Mg2CdZn3O6 [P3m1] by HSE06@PBE -> computed Eg^dir 2.828 eV
Ga2SeS [P-6m2] by HSE06@PBE -> computed Eg^dir 1.831 eV
AlInPAs [R3m] by GW (G₀W₀@PBE) -> computed Eg^dir 1.988 eV
barium hafnium sulfide [P3m1] by HSE06@PBE -> computed Eg^dir 2.638 eV